Computed values

CrMnO4 (Cmcm), Fe substituting for Cr, 1 in 6 | r2SCAN (remark: not the ground state) | lattice parameter a: 5.575 Å | b lattice parameter: 8.087 Å | c lattice constant: 6.292 Å | average nearest-neighbor distance at the 4-coordinate dopant site: 1.832 Å | ΔV/V (per-atom volumes): -2.785 %
orthorhombic Fr₂AsP₂ (Fmmm, No. 69), neutral vacancy on the phosphorus sublattice, 30-atom cell | DD-r2SCANH | computed maximum bandgap in the neighbourhood of the Fermi energy: 1.370 eV | computed occupied-unoccupied gap: 1.370 eV | net magnetic moment of the simulation cell (spin only): 1 Bohr magnetons | maximum atom-resolved spin moment: 0.232 Bohr magnetons
Zr4PN2 (Cmcm), O substituting for N, 1 in 8 | r2SCAN | substitution energy E_sub: -1.44 eV
monoclinic Ag₄Cu₃ (110) surface (C2/m, No. 12), 10.9 Å film | LDA | WF: 4.73 eV
gamma-TiCu, substitutional lithium on the copper site, 25% Li | WC | density of states within about 0.4 eV of the Fermi energy: 0.650 states/eV per atom
rhombohedral Hf₂WTiC₄ (112̄0) surface (R3m, No. 160), 7.9 Å film | LDA | density of states within about 0.2 eV of the Fermi energy: 0.327 states/eV per atom
tetragonal LaRhSn₃ (I4mm, No. 107) | r2SCAN | E_f: -0.70 eV atom⁻¹
tetragonal TaFePt₁₄ (P4/mmm, No. 123), neutral carbon interstitial defect, 32-atom cell | PBEsol | largest atomic shift in the host crystal: 0.085 Å
orthorhombic ordered Ga₀.₅Al₀.₅N (100) surface (Pca2₁, No. 29), 13.6 Å film | TPSS (remark: doubtful: it includes the strain energy of another functional's geometry) | surface energy per unit area: 1.98 J/m2
tetragonal Ga₂Al₃As₃Sb₂ (I4̄m2, No. 119) | LDA (remark: doubtful: it includes the strain energy of another functional's geometry) | E_f: -0.26 eV atom⁻¹
hexagonal Nb₅Si₄ (P6₃/mcm, No. 193), substitutional lead on the silicon site (8-fold site), 1 in 16 | r2SCAN+SOC | density of states within about 0.4 eV of the Fermi energy: 0.549 states/eV per atom
monoclinic ZrNbSn₂Te₈ (Pm, No. 6) | MACE-MPA-0 (machine-learned potential) (remark: doubtful: it includes the strain energy of another functional's geometry) | E_f: -0.37 eV atom⁻¹
trigonal HfNb₇Al₂C₆ (P3m1, No. 156) | PET-OMat-S (machine-learned potential) | arithmetic mean of the Voigt and Reuss shear moduli: 132.0 GPa | aggregate Young's modulus Y (VRH): 324.3 GPa | second-order elastic constant C11: 373.4 GPa | second-order elastic constant C12: 107.3 GPa | second-order elastic constant C13: 125.0 GPa | second-order elastic constant C33: 331.4 GPa
orthorhombic WIr₂Al₈ (001) surface (Immm, No. 71), 5.5 Å film | TM | WF: 4.53 eV
tetragonal BeZn₄S₅ (100) surface (I4̄m2, No. 119), 7.4 Å film | mBEEF | computed minimum vertical band gap: 3.448 eV
orthorhombic Co₅Pt₆Ni (001) surface (Immm, No. 71), 11.3 Å film | PBEsol | density of states within about 0.2 eV of the Fermi energy: 1.312 states/eV per atom | electron spin polarization in an energy window around EF: -61.17 % | maximum atom-resolved spin moment: 2.031 Bohr magnetons